Simulation summary

| Formula | Space group | System | Theory | Remark | Result | experiment |
|---|---|---|---|---|---|---|
| ordered Ti2PdSi1.5Ge0.5 | Amm2 | - | DFT (r2SCAN) | - | E_form -0.77 eV atom⁻¹ | - |
| AlFeCu2O4 | P-3m1 | (11-20) face, 7.0 Å film | r2SCAN+rVV10 | - | conduction band minimum below the vacuum level 4.44 eV | - |
| InFeHf2 | P4/mmm | - | DFT (PBEsol) | - | DOS near EF (about ±0.4 eV) 0.900 states/eV per atom | - |
| Pb5SSe2Te2 | I4mm | (010) surface, 9.3 Å film | HISS | - | ionization potential 4.88 eV | - |
| CaMgLa2 | P4/mmm | (110) surface, 14.1 Å film | r2SCAN+D3(BJ)-ATM | - | DOS near EF (about ±0.2 eV) 0.946 states/eV per atom | - |
| ZrSb | Cmcm | - | HSEsol | - | DOS near EF (about ±0.4 eV) 0.467 states/eV per atom | - |
| Sn2Pb3S4Se | I4mm | (100) face, 8.3 Å film | DFT (PBEsol) | doubtful: the cells may differ in a second way, such as a distortion that only some of them made, so their differences needn't come from the stated change | conduction band minimum below the vacuum level 3.51 eV | - |
| Sn2SrTe3 | P-3m1 | - | HISS | - | CBM effective mass 0.19 m_0 | - |
| ScMoO2 | R-3m | (10-10) surface, 3.5 Å film | DFT (LDA) | - | DOS near EF (about ±0.2 eV) 0.690 states/eV per atom | - |
| ordered W0.25Mo0.75Se2 | P-6m2 | substitutional antimony on the tungsten site, 1 in 4 | rVV10 | - | ΔE_sub 4.31 eV | - |
| Mg2SiO4 (dimagnesium silicate) | Fddd | - | hybrid DFT (HSE06) | - | calculated largest energy gap near the Fermi level 5.989 eV; calculated energy gap between occupied and unoccupied states 5.989 eV | Mg2SiO4 (forsterite, Pnma): band gap 8.7 eV (300 K, normal-incidence specular reflectance) |
| Ti3AsSe3 | P63/m | (0001) surface, 7.0 Å film | DFT (PBEsol) | - | DOS near EF (about ±0.2 eV) 1.113 states/eV per atom | - |
| CdAs2 (cadmium diarsenide) | P21/c | (001) face, 4.1 Å film | hybrid DFT (HSE06) | - | calculated VBM–CBM gap 1.07 eV | bulk CdAs2 (tetragonal, I4122): band gap 1.0 eV |
| Bi2Te2Se | P21/m | (100) face, 12.3 Å film | optB86b-vdW | doubtful: it includes the strain energy of another functional's geometry | surface energy γ 0.27 J/m^2 | - |
| BiIn2Ni2 | P3m1 | substitutional silicon on the bismuth site, 1 in 6 | DFT (r2SCAN) | - | unit-cell edge length a 4.445 Å; length of lattice vector c 5.473 Å; average distance from the dopant site to its 11 nearest neighbors 2.801 Å; relative change in volume per atom -2.170 % | - |
| ZrY4Si3 | P-31m | substitutional hafnium on the zirconium site, 1 in 4 | SCAN | doubtful: it includes the strain energy of another functional's geometry | ΔE_sub 0.27 eV | - |